PbPdPr(10-10) slab (space group P-62m) by r2SCAN -> surface energy per unit area 1.0 J m⁻²
Na7Sr8Mn8SnH48 (space group Cm), (01-1) surface by r2SCAN (remark: may be polar) -> surface energy per unit area 0.4 J m⁻²